Crystal	Symmetry	Case	Theory	Remark	Result	measured
KLiVF6	F-43m	-	PBE	-	mean atomic volume 14.2 A^3/atom	-
ZrTiMo2Si4	Pmm2	under uniaxial strain of -1% in the [001] direction	PBEsol	-	near-Fermi-level density of states (DOS, window half-width ≈ 0.2 eV) 0.590 states/eV per atom	-
PdSe	F-43m	-	PBE	-	calculated density 6.642 g/cm^3; mean NN distance 2.469 Å; a 5.702 Å; d_min(Pd–any atom) 2.469 Å	PdSe (P42/m): density 7.8 g/cm³
MnFePtNi	Pmmm	-	LDA	doubtful: it includes the strain energy of another functional's geometry	formation energy per atom -0.10 eV atom⁻¹	-
Mo2Se3Te	P3m1	(0001) biaxial strain, ε = -1%	PET-OMAD-S+D3(BJ) (machine-learned potential)	-	mean atomic volume 19.4 A^3/atom	-
Hg3NF3	Pm-3m	-	PET-MAD-S 1.6 (machine-learned potential)	without LO-TO splitting	top zone-centre optical mode 316 1/cm	-
PbRuPAs	P3m1	-	r²SCAN	-	mean atomic volume 24.3 A^3/atom	-
antiperovskite Cr3PtN	-	+3.6% biaxial strain parallel to (111), zero out-of-plane strain	PBEsol	doubtful	strain energy 54.58 meV per atom; ⟨σ∥⟩ (tension positive) 20.50 GPa	-
Al4SbAs3	P-43m	lattice parameters set to Ga4SbAs3 values	PBE	-	compression modulus 59 GPa	-
AlB3N4	R3m	-	HSE06+D3(BJ)	-	theoretical band gap 4.23 eV	-
FeMnAs	P42/nmc	lattice parameters set to LiMnAs values	PBEsol	-	mean NN distance 2.527 Å; mean distance between the iron site and the 10 closest atoms 2.769 Å	-
ScGaN2	R-3m	-	PBE	-	static dielectric constant 53.0	-
Tl2SbCl	P-6m2	-	rev-vdW-DF2	-	a 3.511 Å; c lattice constant 23.09 Å; calculated density 7.626 g/cm^3; mean NN distance 3.092 Å	-
MgCdZnO3	Imm2	-	MACE-MPA-0 (machine-learned potential)	-	VRH shear modulus G 31.25 GPa; E_VRH 85.27 GPa; ν (Hill average) 0.364; polycrystalline P-wave velocity 5.388 km s⁻¹; transverse elastic wave velocity in the polycrystal 2.488 km s⁻¹; elastic Debye temperature θD 348.6 K	-
TiTaO4	Pmn21	(100) biaxial strain, ε = +1%	LAK	-	near-Fermi-level density of states (DOS, window half-width ≈ 0.4 eV) 0.370 states/eV per atom; near-EF spin polarization 52.79 %; largest local magnetic moment (spin contribution) 0.475 μ_B	-
MgZn4O5	R-3m	[0001], [11-20] shear strain component = +3.38%	rigid-ion Morse (force field)	-	strain energy 3.470 meV per atom; tangential stress 3.603 GPa	-
Li2TaNbO6	Amm2	-	HSE06	-	theoretical Eg (direct) 4.912 eV	-
HfSn3O8	Pmmm	[100], [001] shear strain component = +2.25%	PBE	doubtful: the differences between the cells may be largely numerical noise or rounding	directional harmonic mean hole mass ⟨1/mh*⟩⁻¹ 1.605 m0	-
W3ReFe8	P3m1	-	SevenNet-0 (machine-learned potential)	without LO-TO splitting	top zone-centre optical mode 445 1/cm	-
ZrNCl	-	2D sheet, isotropic in-plane strain of +2.4%	WC	-	electron affinity (EA) 4.92 eV	-
LaY3O6	R3	+1.2% biaxial strain in the (0001) plane	PBEsol	-	strain energy 3.677 meV per atom; ⟨σ∥⟩ (tension positive) 3.440 GPa	-
MnFe2CoNi2	P2/m	+1.6% uniaxial strain along [010]	PBE	-	net spin moment 1.96 μ_B/atom	-
LaIr3Si2	P6/mmm	7.5 GPa	PBEsol	-	near-Fermi-level density of states (DOS, window half-width ≈ 0.2 eV) 0.245 states/eV per atom	-
LuGaO3	P3m1	-3.6% biaxial strain parallel to (0001), zero out-of-plane strain	GW (G0W0 from PBE)	doubtful	theoretical Eg (direct) 0.669 eV	-
In2AlAs2Sb	Imm2	(010) biaxial strain, ε = +1.2%	PBE	-	strain energy 2.637 meV per atom; ⟨σ∥⟩ (tension positive) 1.161 GPa	-
ScIn2BN4	P3m1	-	PBEsol	-	mean atomic volume 12.9 A^3/atom	-
cubic BaZrO3	Pm-3m	-	LDA	-	calculated density 6.426 g/cm^3; mean NN distance 2.247 Å; a 4.150 Å; mean distance between the barium site and the 12 closest atoms 2.934 Å	density 6.26 g/cm³ (cubic, theoretical (X-ray) density), a = 4.193 Å (cubic perovskite)
CsSe2O6	Fd-3m	-	LDA	doubtful: it includes the strain energy of another functional's geometry	formation energy per atom -1.10 eV atom⁻¹	-
NaVS3	R3c	-	SevenNet-0+D3(BJ) (machine-learned potential)	-	formation energy per atom -0.78 eV atom⁻¹	-
Zn2SSe	P-4m2	-	SevenNet-l3i5 (machine-learned potential)	-	mean atomic volume 21.9 A^3/atom	-
h-BN	-	under uniaxial strain of +2% in the [1-100] direction, other dimensions fixed	GFN1-xTB (tight binding)	-	strain energy 9.328 meV per atom; uniaxial stress (tension positive) 15.98 GPa	-
SnMgO2	P4mm	-	rVV10	doubtful	directional harmonic mean hole mass ⟨1/mh*⟩⁻¹ 1.721 m0	-